First-principles data

| Formula | Symmetry | Case | Method | Remark | Energy measured from that of the P3m1 ordering with an unlike-pair fraction of 22% [meV atom⁻¹] |
|---|---|---|---|---|---|
| W₂SSe₂Te | P3m1 | P3m1 ordering, 9% unlike pairs | HSEsol | doubtful: it includes the strain energy of another functional's geometry | -3.940 |